Calculated properties

Compound	Space group	Functional	Remark	E_f [eV/atom]
tetragonal Pd4CuGaAs	P4/mmm, no. 123	r²SCAN+SOC	-	-0.4
rhombohedral Ga2Al3As4Bi	R3m, no. 160	LDA	doubtful: it includes the strain energy of another functional's geometry	-0.3
SrH4O2BrCl	Cm	LDA	-	-1.7
rhombohedral NaAlS2	R-3m, no. 166	r2SCAN	-	-1.4
hexagonal BaInBO3F2	P6_3/m, no. 176	r²SCAN+D4	-	-3.0
monoclinic Pt10InSn	C2/m, no. 12	r2SCAN	-	-0.2
Pb5C2Ge3	Cm	optB86b-vdW	doubtful: it includes the strain energy of another functional's geometry	0.8
orthorhombic ordered Sr0.5Ca0.5RhSn	Imma, no. 74	SevenNet-l3i5 (machine-learned potential)	-	-0.7